According to HSE06, a neutral Mg vacancy (next to 12 Mg) in Mg7Sc (I4/mmm) (72-atom cell) has a density of states within about 0.4 eV of the Fermi level of 0.451 states/eV per atom.

According to optB88-vdW, a slab model of the (11-20) surface of HfTiNi<sub>2</sub> (roughly 8 angstroms thick, using the ordered phase's crystallographic axes) has a computed band gap of 0.00 eV.

According to PBEsol, orthorhombic Fe<sub>4</sub>InAl<sub>3</sub> (Pmmm) has a lattice constant a of 2.924 Å, a lattice constant b of 4.119 Å, a lattice constant c of 8.220 Å, a density of 7.030 g/cm³, a mean distance to the nearest neighbour of 2.474 Å and a mean distance from In to its 8 nearest neighbours of 2.567 Å.

Experiment gives undoped As2O3 (phase not stated) a band gap of 4.0 eV. According to HISS, the Sn<sub>As</sub> defect in monoclinic arsenic trioxide (C2) (1 of 12 replaced) has a computed widest gap near the Fermi level of 3.152 eV, a computed gap between filled and empty levels of 1.669 eV, a net spin moment of the cell of 1 μB and a largest spin moment on one atom of 0.142 μB.

At the r²SCAN+SOC level, MgHfSn2 (R-3m) shows a density of states within about 0.2 eV of the Fermi level of 0.363 states/eV per atom and a mean Fermi velocity of 8.310 10⁵ m/s.

According to r²SCAN+SOC, the C<sub>i</sub><sup>0</sup> defect in tetragonal W<sub>4</sub>Ir<sub>5</sub>Zn (P4/mmm) (40-site supercell, all Δμ = 0 relative to the elemental phases) (remark: doubtful: it includes the strain energy of another functional's geometry) has a defect formation energy of 1.12 eV.

At the HSE06 level, Cr12GaSn2 (I4/m) shows a volume of 12.4 Å³ per atom.

According to BEEF-vdW, the H<sub>i</sub><sup>0</sup> defect in cubic CuGa<sub>5</sub>O<sub>8</sub> (F-43m) (28-site supercell, all Δμ = 0 relative to the elemental phases) (remark: doubtful: it includes the strain energy of another functional's geometry) has a defect formation energy of 1.59 eV.

According to PBEsol, a (100)-oriented surface of tetragonal Pb<sub>3</sub>SnSe<sub>4</sub> (I4/mmm) (film 6.1 angstroms in thickness) has an electron affinity of 3.23 eV.

According to HISS+SOC, TlSe-type InGaTe2 (I4/mcm) has a computed widest gap near the Fermi level of 0.284 eV and a computed gap between filled and empty levels of 0.284 eV.

At the HSE06 level, the (001) surface of Ni8Ga2Sb (C2/m) (5.5 Å film) shows a work function of 4.52 eV.

According to r²SCAN+SOC, trigonal TaSeTe (P3m1) (remark: doubtful: it includes the strain energy of another functional's geometry) has an energy of formation of -0.62 eV per atom.